- In-Zn-O in the amorphous phase (In:Zn at. ratio 1:1), O atom (bonded to 3 In and 1 Zn at 2.01 to 2.26 Å), quenched, defect-free, sample ID 2: DFT (r2SCAN) (remark: such values missed their lab check; a learned potential made the glass) C_Q (e²qQ/h) of ¹⁷O 2.53 MHz, asymmetry parameter η of the electric field gradient tensor 0.51
- dissociation of adsorbed IrH(PF$_3$) into adsorbed Ir(PF$_3$) and H on the Al/Ir-terminated IrAl(110) surface: r²SCAN+rVV10//rev-vdW-DF2 (remark: this method puts whole depositions too far uphill) reaction energy for separately adsorbed reactants and products 0.23 eV
- amorphous oxide with a metal composition of In:Ga:Zn = 2:1:1, O atom (bonded to 1 Ga and 2 Zn; 2.59 Å from the defect) at an O vacancy (charge 0; the missing O was bonded to 1 In, 1 Ga and 2 Zn; nearest metals In at 1.5 Å, Ga at 1.8 Å, Zn at 1.8 Å, Zn at 2.8 Å and Ga at 3.7 Å): DFT (r2SCAN) (remark: not checked against measurements; a learned potential made the glass; with the core hole its sign may differ) initial-state O 1s core-level shift (CLS) from the mean O binding energy in the defect-free film -0.49 eV, initial-state chemical shift of the O 1s XPS binding energy from the same atom's defect-free value 0.42 eV
- planar-constrained hexagonal h-GaN with 16.7% of the cations replaced by B, on a wurtzite-phase (0001) template at +2% epitaxial strain, single quasirandom Ga$_{40}$B$_8$N$_{48}$ supercell: DFT (LDA) (remark: not checked against measurements) lattice parameter a 3.110 Å, c-axis lattice constant 5.065 Å
- asymmetric 44.4° grain boundary (1 -11 5)/(-1 -1 1) (Σ21) in CsCl-type RuAl: r²SCAN + Landauer transport (remark: this method missed its lab check on pure metals' clean boundaries; a form of nearly equal energy has another resistance; may not be converged) areal resistance 1.47 fΩ m², R̄ (incident from (1 -11 5) grain) 66.0 %, R̄ (incident from (-1 -1 1) grain) 67.2 %, conductance per area from the Landauer formula 0.4533 ×10¹⁵ S/m²
- bilayer of α-In2Se3-type Ga2Se3 (fourfold side up) on α-In2Se3-type Ga2Se3 (fourfold side down) in AbBcA BcAaB stacking, stacking listed bottom to top, anions in uppercase: rev-vdW-DF2 with spin-orbit coupling (remark: not checked against measurements) VB maximum at 0.33 of the Γ-to-M segment (upper vacuum level set to zero) -5.031 eV, projected weight of the highest-energy valence band state on layer 1 from the bottom 50 %, projected weight of the highest-energy valence band state on layer 2 from the bottom 50 %, conduction band minimum at Γ relative to the top vacuum level -4.341 eV, share of the CBM partial charge density in layer 1 from the bottom 50 %, share of the CBM partial charge density in layer 2 from the bottom 50 %
- t-ZrO$_2$ (space group P42/nmc) with 12.5% V on the cation sublattice and 3.12% compensating cation vacancies per cation site, 0 GPa, Zr$_{27}$V$_4$O$_{64}$ quasirandom supercell, single configuration: DFT (PBEsol) (remark: not checked against measurements; the tetragonal cell is distorted, and is tetragonal only on average) one third of the trace of the optical dielectric tensor 5.71
- amorphous oxide with a metal composition of In:Ga:Zn = 2:3:1, Ga atom (bonded to 4 O; 3.46 Å from the defect) at an O vacancy (charge +2; the missing O was bonded to 1 In, 2 Ga and 1 Zn; nearest metals Ga at 1.9 Å, Ga at 2.2 Å, Zn at 2.3 Å, In at 2.7 Å and Ga at 3.0 Å): DFT (r2SCAN) (remark: such values missed their lab check; a learned potential made the glass) C_Q(⁷¹Ga) -11.2 MHz, asymmetry parameter η of the electric field gradient tensor 0.36
- aqueous reaction H3PO4 + Hf(OH)3(OAl(OH)2(H2O)) → P(O)(OH)2(OHf(OH)3) + Al(OH)3(H2O), undissociated solutes at 1 mol L⁻¹ in pure water, no explicit solvent molecules: DLPNO-CCSD(T)/CBS//B3LYP-D4 plus ωB97M-V/SMD solvation (remark: checked against only a few measurements) reaction Gibbs energy Δ$_r$G at 25 °C -10.8 kJ/mol
- a-Si$_2$N$_2$O surface with 1.7 NH$_2$ nm⁻², 3.4 OH nm⁻² and 3.4 NH nm⁻², reaction O-H* + Ru(EtCp)2 → O-Ru(EtCp)* + EtCpH (Ru(EtCp)2 = bis(ethylcyclopentadienyl)ruthenium), 10 Pa gas pressure, 1.18 nm² cell: transition-state theory on HSE06-D3(BJ)//r²SCAN+rVV10 (remark: r2SCAN+rVV10 missed its lab check on sticking probabilities; its edge-sharing tetrahedra may be unusually reactive; one patch of a glass that a learned potential made; the slab has a lower form) log10 of the net rate per site in s⁻¹ at 150 °C, for this reaction in the absence of competing ones -20.4, log10 of the net rate per site in s⁻¹ at 250 °C, for this reaction in the absence of competing ones -15.6, log10 of the net rate per site in s⁻¹ at 350 °C, for this reaction in the absence of competing ones -12.5, log10 of the net rate per site in s⁻¹ at 450 °C, for this reaction in the absence of competing ones -10.7
- the reaction CH3NH* → CH3* + NH* on Si-terminated TiSi(210) (axes b < c < a): harmonic transition-state theory on RPBE//rev-vdW-DF2 log10 of the forward rate coefficient in s⁻¹ at 200 °C -2.3, log10 of the forward rate coefficient in s⁻¹ at 300 °C 0.4, log10 of the forward rate coefficient in s⁻¹ at 400 °C 2.4, log10(k$_{rev}$/s⁻¹) at 300 °C, per site at unit coverages -3.5
- Rh [Fm-3m], V$_{\mathrm{Rh}}$: RPBE + dilute-defect thermodynamics with r²SCAN vibrations (remark: the same calculation in r2SCAN missed its lab check on diffusion in compounds, but not in pure metals) base-10 logarithm of the equilibrium number of defects per lattice site at 400 °C -11.6